Computed values

Task: estimate the r2SCAN+D4 result for B2AsSb (space group R3m).
Answer: calculated minimum direct band gap 1.556 eV

Q: What does DFT (PBEsol) give for RbAg3Te2 (space group P-3m1) (biaxially strained by +1.6% in the (0001) plane, cell otherwise fixed)?
A: The calculated minimum direct band gap is 1.927 eV.

Q: What does B1WC give for Rb2TiBr6 (space group I4/m) (on the lattice of Rb2ZrBr6)?
A: The calculated minimum direct band gap is 2.658 eV.

Q: What does PBEsol+SOC give for KIrS2 (space group R3m) (uniaxially strained by +1.5% along [0001])?
A: The calculated minimum direct band gap is 1.220 eV.

Q: What does hybrid DFT (HSE06) give for wurtzite aluminium phosphide?
A: The calculated minimum direct band gap is 3.305 eV.
Experimentally, AlP (zincblende, F-43m) has a smallest direct gap of 3.62 eV (300 K, excitonic gap, photoluminescence).

Task: estimate the r2SCANh result for Ge7S2SeTe4 (space group R3m).
Answer: calculated minimum direct band gap 1.067 eV

Task: estimate the DD-RSH-CAM result for MgHgSn2P4 (space group I-4) (uniaxially strained by +0.8% along [001]).
Answer: calculated minimum direct band gap 1.274 eV

Q: What does DD-PBE0 give for AlBN2 (space group R3m)?
A: The calculated minimum direct band gap is 5.673 eV.

Task: estimate the hybrid DFT (HSE06) result for NaLaAuSb (space group F-43m) (constrained to the NaLaAuBi lattice).
Answer: calculated minimum direct band gap 0.693 eV

Task: estimate the DFT (r2SCAN) result for ordered Ge0.2Si0.8C (space group I-4m2) (constrained to the SnSi4C5 lattice).
Answer: calculated minimum direct band gap 1.979 eV

Q: What does DD-PBE0 give for RbNaS (space group P4/nmm)?
A: The calculated minimum direct band gap is 4.285 eV.

Task: estimate the B3PW91 result for Zr3PtS4Se2Te2 (space group P1).
Answer: calculated minimum direct band gap 1.475 eV

Q: What does RS-DDH give for SrAlInSnO6 (space group R3)?
A: The calculated minimum direct band gap is 5.832 eV.

Task: estimate the TASK result for CO2 (space group Pnma) (at 1 GPa).
Answer: calculated minimum direct band gap 9.182 eV

Task: estimate the hybrid DFT (HSE06) result for Ge3Si7 (space group Imm2).
Answer: calculated minimum direct band gap 0.945 eV and hole effective mass mh* harmonically averaged over directions 0.194 m0

Task: estimate the r2SCAN-L result for antifluorite dipotassium telluride (uniaxially strained by +4.5% along [001]).
Answer: calculated minimum direct band gap 2.391 eV